* triclinic Rb$_{4}$Tl$_{2}$PbHg$_{8}$CdS$_{16}$ (P1): r2SCAN+rVV10 B$_{0}$ 20 GPa
* monoclinic SbP (P2/m): r2SCAN+rVV10 B$_{0}$ 30 GPa
* tetragonal KNaTlGaF$_{6}$ (P4$_{2}$/mmc): DFT (r2SCAN) B$_{0}$ 52 GPa
* hexagonal NaMgH$_{3}$ (P6$_{3}$/mmc): r2SCAN+rVV10 B$_{0}$ 32 GPa
* hexagonal Ti$_{3}$Ge$_{2}$N$_{2}$ (P6$_{3}$/mmc): DFT (r2SCAN) B$_{0}$ 180 GPa
* BaY4Ga4 (Pmmn): r2SCAN+rVV10 B$_{0}$ 42 GPa
* tetragonal BaSr$_{2}$TiO$_{5}$ (I4/mcm), no spin: DFT (r2SCAN) B$_{0}$ 82 GPa
* tetragonal Ta$_{3}$Os (P4/nmm): DFT (r2SCAN) B$_{0}$ 255 GPa
* monoclinic BeNi$_{7}$Se$_{15}$S (Cm): DFT (r2SCAN) B$_{0}$ 77 GPa
* Sc4Se3SCl4 (Cmm2): r2SCAN+D4 B$_{0}$ 29 GPa
* rhombohedral NaInTe$_{2}$ (R$\bar{3}$m): r2SCAN+rVV10 B$_{0}$ 34 GPa
* Ca4Y2InO4 (I4/mmm): DFT (r2SCAN) B$_{0}$ 85 GPa